crystal, case, theory, remark, result
Ge in place of Al at the 180° domain wall on (11-20) in wurtzite AlN, "the armchair inversion boundary, charge +1, one defect per 107 Å² of wall", r2SCAN+rVV10, "not checked against measurements; uncorrected for its images' field, which can attract the wall", Eb to the domain wall (positive if attractive) -0.012 eV; abs(E_domain 1 − E_domain 2) of the defect 0.000 eV
"oxygen vacancy point defect sitting on the 180° wall between polar domains, wall plane (21-30), in ZnO with the wurtzite (B4) structure", "an IDB* with a kink every 2½ cells, whose step moves those kinks, charge +2, one defect per 89 Å² of wall", r2SCAN+rVV10, "not checked against measurements; uncorrected for its images' field, which can attract the wall", Eb to the domain wall (positive if attractive) 0.258 eV; abs(E_domain 1 − E_domain 2) of the defect 0.000 eV
La in place of Hf paired with a vacancy of O at the 180° domain wall on (010) in polar orthorhombic (Pca21) Hf0.5Zr0.5O2, "with the tetragonal pattern reversed and the polar layers in register, which is locally Pbca, cations ordered in planes that alternate along c, charge +1, defect at (0, 0, 0) and (0.25, -0.25, 0.25) of the non-polar parent's cell, 3-fold O site, one defect per 53 Å² of wall", r2SCAN on r2SCAN+rVV10 geometries, "not checked against measurements; the defect's form is only metastable; uncorrected for its images' field, which can attract the wall", Eb to the domain wall (positive if attractive) 0.069 eV; abs(E_domain 1 − E_domain 2) of the defect 0.001 eV
Mg_Ga–O_N pair at the 180° (21-30) domain wall in wurtzite GaN, "an IDB* with a kink every 2½ cells, whose step moves those kinks, charge 0, defect at (0.333, 0.667, 0) and (-0.333, 0.333, 0) of the non-polar parent's cell, one defect per 87 Å² of wall", LDA on r2SCAN+rVV10 geometries, not checked against measurements, Eb to the domain wall (positive if attractive) 0.258 eV; abs(E_domain 1 − E_domain 2) of the defect 0.000 eV
In substituting for Ga at the 180° domain wall on (10-10) in wurtzite GaN, "the zigzag inversion boundary IDB*, charge 0, one defect per 99 Å² of wall", r2SCAN on r2SCAN+rVV10 geometries, not checked against measurements, Eb to the domain wall (positive if attractive) 0.008 eV; abs(E_domain 1 − E_domain 2) of the defect 0.000 eV
B substituting for Ga at the 180° domain wall on (21-30) in wurtzite GaN, "an IDB* with a kink every 2½ cells, whose step moves those kinks, charge 0, one defect per 87 Å² of wall", PBEsol on r2SCAN+rVV10 geometries, not checked against measurements, Eb to the domain wall (positive if attractive) 0.249 eV; abs(E_domain 1 − E_domain 2) of the defect 0.000 eV
Zn substituting for Ga at the 180° domain wall on (10-10) in wurtzite GaN, "the zigzag inversion boundary IDB*, charge -1, one defect per 99 Å² of wall", r2SCAN+rVV10, "not checked against measurements; uncorrected for its images' field, which can attract the wall", Eb to the domain wall (positive if attractive) 0.063 eV; abs(E_domain 1 − E_domain 2) of the defect 0.000 eV
V_O–La_Hf defect associate at the (011) wall between head-to-tail 90° domains in polar Pca2₁ HfO2, "a twin that exchanges b and c, by the operation (a,c,b), charge +1, defect at (0.5, 0, 0.5) and (0.25, -0.25, 0.75) of the non-polar parent's cell, 3-fold O site, one defect per 74 Å² of wall", LDA on r2SCAN+rVV10 geometries, "not checked against measurements; the periodic cell distorts the wall's potential step; the wall slides freely from some places; uncorrected for its images' field, which can attract the wall", Eb to the domain wall (positive if attractive) 0.882 eV